According to PBEsol, the interstitially B-doped Σ5 (310)[001] symmetric tilt GB in CsCl-type RuAl (1.18 solutes per nm² of boundary) (remark: not checked against measurements) has a segregation energy from the same sort of site in bulk RuAl (negative if bound) (most stable site) of -1.39 eV.